Calculated properties

formula  space group  system  functional  remark  ΔH$_{f}$ [eV per atom]  observed
Sn4PbGe5  R3m  -  PBEsol  -  0.11  -
ScInTe$_{3}$  P3m1  -  r2SCAN+D3(BJ)  -  -0.72  -
ordered Ca$_{0.5}$Sr$_{0.5}$TiO$_{3}$  P4mm  -  LAK  doubtful: it includes the strain energy of another functional's geometry  -3.47  -
Ge$_{2}$Si  Pm  -  PBE  -  0.03  -
Mg3ZnSi4As8  P1  -  MACE-MPA-0+D3(BJ) (machine-learned potential)  -  -0.24  -
ReMo3S8  Pmm2  -  r2SCAN+D3(BJ)  -  -0.89  -
ScLuF$_{6}$  P2/m  -  PBE  doubtful: it includes the strain energy of another functional's geometry  -3.86  -
Ru2WNbO8  P2/m  -  PBE  -  -1.67  -
NiPtGeSi  Pmn2$_{1}$  -  AM05  doubtful: it includes the strain energy of another functional's geometry  -0.55  -
tetragonal rutile VO$_{2}$  -  ferromagnetically ordered  PBE  -  -2.52  VO2 (tetragonal, P42/mnm): formation enthalpy = -713 kJ/mol
SrPbBiTaO$_{6}$  Amm2  Amm2 chemical order, 100% hetero-pairs  PBE  doubtful: it includes the strain energy of another functional's geometry  -2.05  -
Zr$_{8}$Al$_{4}$CN$_{3}$  P$\bar{3}$m1  -  WC  doubtful: it includes the strain energy of another functional's geometry  -1.19  -